1. BaY6Si3B6O24F2 in P3m1, electrons: HSE06 with spin–orbit coupling (S²σ/τ)_max at room temperature 3.5 ×10¹⁰ W/(m K² s), (S²σ/τ)_max at T = 600 K 8.1 ×10¹⁰ W/(m K² s), (S²σ/τ)_max at T = 900 K 12 ×10¹⁰ W/(m K² s)
2. SrZrO$_{3}$ in Imma, hole transport: HSE06 with spin–orbit coupling (S²σ/τ)_max at room temperature 29 ×10¹⁰ W/(m K² s), (S²σ/τ)_max at T = 600 K 53 ×10¹⁰ W/(m K² s), (S²σ/τ)_max at T = 900 K 65 ×10¹⁰ W/(m K² s)
3. CdGeP$_{2}$ chalcopyrite, conduction-band electrons: HSE06 with spin–orbit coupling peak thermoelectric power factor per relaxation time at room temperature for a thermopower magnitude of 100 μV/K or more 1.3 ×10¹⁰ W/(m K² s)
4. AgInSe2 in R-3m, electrons: HSE06 with spin–orbit coupling (S²σ/τ)_max at room temperature 12 ×10¹⁰ W/(m K² s), (S²σ/τ)_max at T = 600 K 23 ×10¹⁰ W/(m K² s), (S²σ/τ)_max at T = 900 K 33 ×10¹⁰ W/(m K² s)
5. AlF3 in Pm-3m, electrons: r2SCAN with spin–orbit coupling (S²σ/τ)_max at room temperature 3.2 ×10¹⁰ W/(m K² s), (S²σ/τ)_max at T = 600 K 8.9 ×10¹⁰ W/(m K² s), (S²σ/τ)_max at T = 900 K 16 ×10¹⁰ W/(m K² s)
6. Mg2Sn2AsP3 in C2, holes: HSE06 with spin–orbit coupling peak thermoelectric power factor per relaxation time at room temperature for a thermopower magnitude of 100 μV/K or more 11 ×10¹⁰ W/(m K² s)
7. SrIn$_{2}$P$_{2}$ in P6$_{3}$/mmc, conduction-band electrons: HSE06 with spin–orbit coupling (S²σ/τ)_max at room temperature 27 ×10¹⁰ W/(m K² s), (S²σ/τ)_max at T = 600 K 66 ×10¹⁰ W/(m K² s), (S²σ/τ)_max at T = 900 K 110 ×10¹⁰ W/(m K² s)
8. SnGeO$_{3}$ in P2$_{1}$/c, conduction-band electrons: r2SCAN with spin–orbit coupling (S²σ/τ)_max at room temperature 3.4 ×10¹⁰ W/(m K² s), (S²σ/τ)_max at T = 600 K 9.5 ×10¹⁰ W/(m K² s), (S²σ/τ)_max at T = 900 K 18 ×10¹⁰ W/(m K² s)
9. CaV$_{2}$O$_{2}$F$_{8}$ in C2/m, conduction-band electrons: HSE06 with spin–orbit coupling (remark: The electrons are so heavy that they may hop rather than move in bands, which the calculation assumes) (S²σ/τ)_max at room temperature 7.1 ×10¹⁰ W/(m K² s), (S²σ/τ)_max at T = 600 K 5.7 ×10¹⁰ W/(m K² s), (S²σ/τ)_max at T = 900 K 4.2 ×10¹⁰ W/(m K² s)
10. SrAs in P-62m, hole transport: HSE06 with spin–orbit coupling peak thermoelectric power factor per relaxation time at room temperature for a thermopower magnitude of 100 μV/K or more 3.1 ×10¹⁰ W/(m K² s), peak thermoelectric power factor per relaxation time at 600 K for a thermopower magnitude of 100 μV/K or more 13 ×10¹⁰ W/(m K² s)
11. BaAu$_{2}$S$_{2}$ in I4$_{1}$/amd, conduction-band electrons: r2SCAN with spin–orbit coupling (S²σ/τ)_max at room temperature 6.8 ×10¹⁰ W/(m K² s), (S²σ/τ)_max at T = 600 K 20 ×10¹⁰ W/(m K² s), (S²σ/τ)_max at T = 900 K 39 ×10¹⁰ W/(m K² s)
12. WO2(SeO3) in Cc, electrons: HSE06 with spin–orbit coupling (S²σ/τ)_max at room temperature 28 ×10¹⁰ W/(m K² s), (S²σ/τ)_max at T = 600 K 41 ×10¹⁰ W/(m K² s), (S²σ/τ)_max at T = 900 K 49 ×10¹⁰ W/(m K² s)
13. Li4UO5 in I4/m, holes: r2SCAN with spin–orbit coupling (S²σ/τ)_max at room temperature 11 ×10¹⁰ W/(m K² s), (S²σ/τ)_max at T = 600 K 24 ×10¹⁰ W/(m K² s), (S²σ/τ)_max at T = 900 K 33 ×10¹⁰ W/(m K² s)
14. C$_{6}$H$_{5}$NO$_{7}$PbS in P-1, conduction-band electrons: HSE06 with spin–orbit coupling (remark: The electrons are so heavy that they may hop rather than move in bands, which the calculation assumes) (S²σ/τ)_max at room temperature 4.7 ×10¹⁰ W/(m K² s), (S²σ/τ)_max at T = 600 K 4.7 ×10¹⁰ W/(m K² s), (S²σ/τ)_max at T = 900 K 4.6 ×10¹⁰ W/(m K² s)
15. MoS2 in P63/mmc, electrons: r2SCAN with spin–orbit coupling peak thermoelectric power factor per relaxation time at room temperature for a thermopower magnitude of 100 μV/K or more 23 ×10¹⁰ W/(m K² s)
16. AcOCl in P4/nmm, hole transport: HSE06 with spin–orbit coupling (S²σ/τ)_max at room temperature 37 ×10¹⁰ W/(m K² s), (S²σ/τ)_max at T = 600 K 47 ×10¹⁰ W/(m K² s), (S²σ/τ)_max at T = 900 K 50 ×10¹⁰ W/(m K² s)
17. ordered AlSb$_{0.5}$P$_{0.5}$ in I-42d, hole transport: HSE06 with spin–orbit coupling (S²σ/τ)_max at room temperature 11 ×10¹⁰ W/(m K² s), (S²σ/τ)_max at T = 600 K 36 ×10¹⁰ W/(m K² s), (S²σ/τ)_max at T = 900 K 62 ×10¹⁰ W/(m K² s)
18. CaZrV$_{2}$O$_{8}$ in I-4m2, conduction-band electrons: HSE06 with spin–orbit coupling (S²σ/τ)_max at room temperature 4.0 ×10¹⁰ W/(m K² s), (S²σ/τ)_max at T = 600 K 11 ×10¹⁰ W/(m K² s), (S²σ/τ)_max at T = 900 K 19 ×10¹⁰ W/(m K² s)
19. Sm$_{2}$O$_{2}$(CN$_{2}$) in P-3m1, hole transport: HSE06 (S²σ/τ)_max at room temperature 19 ×10¹⁰ W/(m K² s), (S²σ/τ)_max at T = 600 K 40 ×10¹⁰ W/(m K² s), (S²σ/τ)_max at T = 900 K 54 ×10¹⁰ W/(m K² s)
20. SrAgTeF in P4/nmm, conduction-band electrons: r2SCAN with spin–orbit coupling (S²σ/τ)_max at room temperature 2.0 ×10¹⁰ W/(m K² s), (S²σ/τ)_max at T = 600 K 5.5 ×10¹⁰ W/(m K² s), (S²σ/τ)_max at T = 900 K 9.6 ×10¹⁰ W/(m K² s)
21. CuN$_{3}$ in I4$_{1}$/amd, hole transport: r2SCAN with spin–orbit coupling (remark: The undoped crystal's own electrons and holes change the coefficient by 10 μV/K or more up to 10¹⁸ per cm³ at 900 K, and the second set's often at heavier doping and lower temperature too. Those values hang on the gap, and on giving electrons and holes the same relaxation time. r2SCAN usually makes a gap too narrow. HSE06 gives these bands a gap of 2.03 eV) (S²σ/τ)_max at room temperature 7.4 ×10¹⁰ W/(m K² s), (S²σ/τ)_max at T = 600 K 26 ×10¹⁰ W/(m K² s), (S²σ/τ)_max at T = 900 K 47 ×10¹⁰ W/(m K² s)
22. TiNb$_{2}$O$_{7}$ in Cm, conduction-band electrons: r2SCAN with spin–orbit coupling (S²σ/τ)_max at room temperature 5.2 ×10¹⁰ W/(m K² s), (S²σ/τ)_max at T = 600 K 10 ×10¹⁰ W/(m K² s), (S²σ/τ)_max at T = 900 K 14 ×10¹⁰ W/(m K² s)
23. ZrNiGe half-Heusler, conduction-band electrons: HSE06 with spin–orbit coupling (S²σ/τ)_max at room temperature 16 ×10¹⁰ W/(m K² s), (S²σ/τ)_max at T = 600 K 42 ×10¹⁰ W/(m K² s), (S²σ/τ)_max at T = 900 K 72 ×10¹⁰ W/(m K² s)
24. BiCuOS in P4/nmm, electrons: r2SCAN with spin–orbit coupling (remark: The undoped crystal's own electrons and holes change the coefficient by 10 μV/K or more up to 10¹⁹ per cm³ at 600 K and up to 10¹⁹ at 900 K, and the second set's often at heavier doping and lower temperature too. Those values hang on the gap, and on giving electrons and holes the same relaxation time. r2SCAN usually makes a gap too narrow. HSE06 gives these bands a gap of 0.97 eV) (S²σ/τ)_max at room temperature 8.1 ×10¹⁰ W/(m K² s), (S²σ/τ)_max at T = 600 K 28 ×10¹⁰ W/(m K² s), (S²σ/τ)_max at T = 900 K 50 ×10¹⁰ W/(m K² s)